Simulation summary

An isolated Cu impurity in cubic Co<sub>12</sub>Zn<sub>4</sub>N<sub>3</sub> (space group Im-3m) was studied in r²SCAN, where its solution enthalpy ΔH<sub>sol</sub> of copper equals 0.14 eV, its ΔH<sub>sol</sub>(Cu) at saturation equals 0.28 eV, its change in crystal volume on incorporating a single copper impurity equals 0.0 Å^3 and its enthalpy of solution at saturation relative to that from the pure element equals 0.14 eV. An isolated Cu impurity in AlB2-type TiB<sub>2</sub> (space group P6/mmm) was studied in PBEsol, where its solution enthalpy ΔH<sub>sol</sub> of copper equals 1.92 eV, its ΔH<sub>sol</sub>(Cu) at saturation equals 1.92 eV, its change in crystal volume on incorporating a single copper impurity equals 0.3 Å^3 and its enthalpy of solution at saturation relative to that from the pure element equals 0.00 eV. Within r²SCAN, a dilute Cu solute in VFeB6 (space group P63/mmc) is found to have a solution enthalpy ΔH<sub>sol</sub> of copper of 1.43 eV, a ΔH<sub>sol</sub>(Cu) at saturation of 1.43 eV, a change in crystal volume on incorporating a single copper impurity of -0.8 Å^3 and an enthalpy of solution at saturation relative to that from the pure element of 0.00 eV. An isolated Cu impurity in rhombohedral ZrTiC<sub>2</sub> (space group R-3m) was studied in r²SCAN, where its solution enthalpy ΔH<sub>sol</sub> of copper equals 1.46 eV, its ΔH<sub>sol</sub>(Cu) at saturation equals 1.46 eV, its change in crystal volume on incorporating a single copper impurity equals 9.7 Å^3 and its enthalpy of solution at saturation relative to that from the pure element equals 0.00 eV. Within r²SCAN, an isolated Cu impurity in orthorhombic Hf<sub>2</sub>NbC<sub>2</sub>N (space group Immm) is found to have a solution enthalpy ΔH<sub>sol</sub> of copper of 2.32 eV, a ΔH<sub>sol</sub>(Cu) at saturation of 2.32 eV, a change in crystal volume on incorporating a single copper impurity of -1.2 Å^3 and an enthalpy of solution at saturation relative to that from the pure element of 0.00 eV. A dilute Cu solute in Ti4VC2N3 (space group C2/m) was studied in r²SCAN, where its solution enthalpy ΔH<sub>sol</sub> of copper equals 2.64 eV, its ΔH<sub>sol</sub>(Cu) at saturation equals 2.64 eV, its change in crystal volume on incorporating a single copper impurity equals 1.3 Å^3 and its enthalpy of solution at saturation relative to that from the pure element equals 0.00 eV. Within r²SCAN, an isolated Cu impurity in α-WB (space group I4<sub>1</sub>/amd) is found to have a solution enthalpy ΔH<sub>sol</sub> of copper of 1.22 eV, a ΔH<sub>sol</sub>(Cu) at saturation of 1.22 eV, a change in crystal volume on incorporating a single copper impurity of -1.8 Å^3 and an enthalpy of solution at saturation relative to that from the pure element of 0.00 eV. Within r²SCAN, an isolated Cu impurity in orthorhombic Ti<sub>5</sub>NbN<sub>4</sub> (space group Pmmm) is found to have a solution enthalpy ΔH<sub>sol</sub> of copper of 2.54 eV, a ΔH<sub>sol</sub>(Cu) at saturation of 2.57 eV, a change in crystal volume on incorporating a single copper impurity of -0.8 Å^3 and an enthalpy of solution at saturation relative to that from the pure element of 0.03 eV.